First-principles data

| Formula | Space group | Method | Lowest optical phonon at the zone centre (negative if imaginary) [cm⁻¹] | Mean electronic relative permittivity | Long-wavelength refractive index (mean over directions) | Birefringence (extraordinary less ordinary index) |
|---|---|---|---|---|---|---|
| ordered Na0.5K0.5H | R3m | DFT-PBEsol | 72.40 | 3.087 | 1.757 | -0.017 |